SnGe3C6 (space group I-4m2) / HSE06 (remark: doubtful) / calculated smallest direct gap: 0.446 eV